Within r²SCAN, Hf4GaPb2N2 (No. 187) is found to have a calculated band gap of 0.0 eV.

Ca2CuSbTe (No. 194) was studied in HSE, where its calculated band gap equals 0.7 eV.

Re7CN2 (No. 164) was studied in r²SCAN, where its calculated band gap equals 0.0 eV.

Within HSE, TlBaCaY(C2O4)4·8H2O (I-4) is found to have a calculated band gap of 4.6 eV.

LiSi3As3 (No. 176) was studied in HSE, where its calculated band gap equals 1.7 eV.

Experiment gives SiC (P63mc) a band gap of 3.3 eV (2H). 2H-SiC (P63mc) was studied in r2SCANh, where its calculated band gap equals 3.2 eV.

Co2SnGe (No. 14) was studied in HSE, where its calculated band gap equals 0.3 eV.

Mg3Be2Mo2N6 (P-3m1) was studied in HSE, where its calculated band gap equals 1.3 eV.

Within HSE, SrYScO4 (No. 62) is found to have a calculated band gap of 5.3 eV.

Within HSE, Li4Sr4Sb3As (Pmn21) is found to have a calculated band gap of 1.3 eV.

Measurements on Sb2O3 (phase not stated) find a band gap of 4.2 eV. Within HSE, Sb2O3 (No. 164) is found to have a calculated band gap of 3.7 eV.

Nb5S2 (No. 139) was studied in r2SCAN+D4, where its calculated band gap equals 0.0 eV.

SrTeSe3 (Pnma) was studied in HSE, where its calculated band gap equals 0.3 eV.

Hf3ZrN4 (No. 194) was studied in r²SCAN, where its calculated band gap equals 0.0 eV.

Ba8Bi8AtCl39 (No. 3) was studied in DD-r2SCANH with r2SCAN's spin-orbit coupling, where its calculated band gap equals 3.3 eV.

Within HSE, Sr7Ge2Te3 (No. 12) is found to have a calculated band gap of 0.5 eV.

ScAl2SiSe4 (No. 164) was studied in HSE, where its calculated band gap equals 1.5 eV.

K5SbH3I (No. 99) was studied in HSE, where its calculated band gap equals 2.4 eV.

Ta2VSe2S4 (No. 8) was studied in HSE, where its calculated band gap equals 1.0 eV.

Li6BiTaO8 (No. 3) was studied in HSE, where its calculated band gap equals 4.2 eV.

PdAlTe4 (No. 10) was studied in r2SCAN+rVV10, where its calculated band gap equals 0.0 eV.

Within HSE, Ho3ScS6 (Ia-3) (remark: 4f levels left out) is found to have a calculated band gap of 3.0 eV.

Within r²SCAN, Th3Ni8Ge8 (No. 139) is found to have a calculated band gap of 0.0 eV.

AcCu7In6O14 (No. 148) was studied in r2SCANh, where its calculated band gap equals 1.7 eV.

Nd2MgSiO6 (No. 14) was studied in r²SCAN (remark: 4f levels left out), where its calculated band gap equals 4.3 eV.

TaNb2O6 (No. 113) was studied in r²SCAN, where its calculated band gap equals 0.0 eV.

cristobalite-type BPO4 (No. 82) was studied in DD-r2SCANH, where its calculated band gap equals 12.2 eV.

In experiments on CdSiAs2 (chalcopyrite, I-42d), the band gap is 1.6 eV (298 K). CdSiAs2 (No. 33) was studied in HSE, where its calculated band gap equals 1.6 eV.

Within HSE, BaAuInS3 (No. 63) is found to have a calculated band gap of 1.7 eV.

Within HSE, Na2Ba(O2)(SO4) (Cmc21) is found to have a calculated band gap of 4.4 eV.

Within GGA-PBEsol, KSr2VO5 (No. 140) is found to have a calculated band gap of 1.7 eV.

La2YMgO5Cl (Pcca) was studied in r2SCAN+rVV10, where its calculated band gap equals 3.7 eV.